Formula	System	Functional	Remark	Result
β-Si3N4(0001) with 6.0 NH2 and 6.0 NH per nm²	band of the symmetric N-H stretch of hydrogen-bonded NH2 bonded to two Si (one mode per cell) at the reacting site after the step N-MoCl4* + NH3 → N-MoCl3(NH2)* + HCl (earlier: MoCl5 binds at N-H and loses Cl as HCl; one surface proton had also moved), 1.5 nm² cell	r²SCAN+rVV10	the product may have lower forms	mean internuclear distance r of the bonds taking part in the stretch 1.046 angstrom; bond-parallel Cartesian force constant k_∥ between the two bonded atoms 28.4 eV/Å²; hydrogen-bonding distance r(H···N) 1.79 angstrom
amorphous SiO2 with 4.1 Si-CH3 per nm²	band of the Si-C stretch of CH3 bonded to Si (mixed with the motion of the slab's own bonds; 4 modes per cell), 1.5 nm² per periodic cell	DFT (PBEsol)	one small patch, and a learned potential made the glass	mean internuclear distance r of the bonds taking part in the stretch 1.846 angstrom
Si(001)-2×1 surface without adsorbates	band of the symmetric Ge-H stretch of GeH3 bonded to Ge (one mode per cell) at the reacting site after the step GeH4(g) → GeH3* + H* (at neighbouring atoms of two dimers in one row (bare Ge and bare Ge)), 2.4 nm² per periodic cell	DFT (PBEsol)	the product may have lower forms	mean internuclear distance r of the bonds taking part in the stretch 1.535 angstrom
amorphous Al2O3 with 7.2 OH per nm²	band of the symmetric Si-C stretch of CH3 bonded to Si (mixed with the motion of the slab's own bonds; rock of CH3 bonded to Si; one mode per cell) at the reacting site after the step O-H* + SiMe3(NMe2) → O-SiMe3* + HNMe2, 1.1 nm² cell	rev-vdW-DF2	one small patch, and a learned potential made the glass; the product may have lower forms	mean internuclear distance r of the bonds taking part in the stretch 1.884 angstrom
OH/H-terminated Ge(100)-(2×1) (one of each per dimer, all OH on the same side of the dimer row)	band of the C-H stretch of CH2 bonded to C and N (the higher in wavenumber of 2 such; one mode per cell) at the reacting site after the step O-H* + Hf(NEtMe)4 → O-Hf(NEtMe)3* + HNEtMe, 1.3 nm² per periodic cell	rev-vdW-DF2	the product may have lower forms	mean internuclear distance r of the bonds taking part in the stretch 1.106 angstrom
bare AlN(10-10)	band of the antisymmetric C-H stretch of CH3 bonded to Si (the higher in wavenumber of 2 such; 2 modes per cell) at the reacting site after the step SiMe3(NMe2) → SiMe3* + NMe2*, 0.9 nm² per periodic cell	rev-vdW-DF2	the product may have lower forms	mean internuclear distance r of the bonds taking part in the stretch 1.098 angstrom
(0001) surface of GaN with three quarters of the outermost gallium atoms bonded to NH2 and the remainder to NH3	band of the N-H stretch of hydrogen-bonded NH3 bonded to Ga (the 2nd highest in wavenumber of 3 such; 3 modes per cell), 1.0 nm² per periodic cell	r²SCAN+rVV10	the slab has an unscreened polarization field	mean internuclear distance r of the bonds taking part in the stretch 1.036 angstrom; bond-parallel Cartesian force constant k_∥ between the two bonded atoms 33.4 eV/Å²; hydrogen-bonding distance r(H···N) 2.04 angstrom
hydroxylated monoclinic HfO2(-111) with terminal and bridging OH densities of 2.3 and 2.3 nm⁻² respectively	band of the O-H stretch of hydrogen-bonded OH bonded to two Hf (one mode per cell) at the reacting site before the step O-H* + O-HfCl3* → (O)2HfCl2* + HCl (earlier: HfCl4 binds at O-H and loses Cl as HCl), 1.3 nm² per periodic cell	DFT (PBEsol)	-	mean internuclear distance r of the bonds taking part in the stretch 1.038 angstrom